| Crystal | System | Method | Remark | Ground-state IAO charge of Hf [e] |
|---|---|---|---|---|
| a-HfO2/a-SiO2 stack | Hf atom (bonded to 6 O at 1.94 to 2.23 Å; 4.2 Å from the defect's centre; 1.1 Å into the amorphous HfO2 from the interface) at interstitial O (charge -2; 1.4 Å into the amorphous SiO2 from the interface) in a stack | HSE06 | one small model of the interface; includes a wider rearrangement of the stack; a lower structure may be missing | 1.58 |